Computed values

Formula & Symmetry & System & Method & Remark & Result \\
\hline
beta-Ga2O3 & C2/m & Zr on Ga's site next to a vacancy of Ga, on the Ga site with 4 O neighbours at a mean 1.84 Å and the Ga site with 4 O neighbours at a mean 1.84 Å, net spin 1 μB at charge -1 and 0 μB at charge -2, in a metastable form at charge -1 & HSE06 & it has rearranged away from the named sites; one charge is never the lowest (negative U); such values missed their lab check & structural relaxation energy of the q = -1 state from the atomic positions of the q = -2 state 1.09 eV; SHR in charge state -1, from the geometry of charge state -2 28; accepting-mode phonon energy ħΩ for charge state -1, along the -1/-2 configuration coordinate 33 meV; structural relaxation energy of the q = -2 state from the atomic positions of the q = -1 state 1.36 eV; SHR in charge state -2, from the geometry of charge state -1 32; accepting-mode phonon energy ħΩ for charge state -2, along the -1/-2 configuration coordinate 37 meV \\
amorphous In-Zn oxide (In:Zn = 1:5) & - & O atom (bonded to 1 In and 2 Zn; to 1 In and 3 Zn without the defect; 3.32 Å from the defect) at interstitial H (charge -1; as a hydroxyl; nearest metals Zn at 2.0 Å, Zn at 2.3 Å, Zn at 2.5 Å, Zn at 2.5 Å and Zn at 2.8 Å) & HSE06 on r2SCAN geometries & such values missed their lab check; a learned potential made the glass; it may ionize in a larger cell; metals trap two of the electrons, and in HSE06 such forms are almost never as stable as charge +1 & C_Q(¹⁷O) 4.18 MHz \\
a-InGaZnO4 (6.9 OH/nm²) & - & Si atom (in C8H23N2Si; bonded to 2 H and 2 N, and to O of the surface) of reacted SiH2(NEt2)2 (turned into C8H23N2Si (with H from the slab, on Ga and O)), coverage 0.43 per nm² & HSE06 ΔSCF on r2SCAN+rVV10 geometries & not checked against measurements; one small patch, and a learned potential made the glass; the surface is metastable, as it has a lower form; other products may be lower & Si 2p3/2 XPS binding-energy shift referenced to Si bonded to 2 H and 2 N in gaseous H2Si[N(C2H5)2]2 0.04 eV \\
BiSbTe3 & P2/m & Pd on Bi's site, an ordered alloy & HSE06 & an unsure finite-size correction; spin-orbit coupling matters here, and is left out; less sure for a partly filled d or f shell; a less sure level; this method missed its lab check & (0/-) defect level above the top of the valence band 0.12 eV; (0/-) defect level below the bottom of the conduction band 0.52 eV \\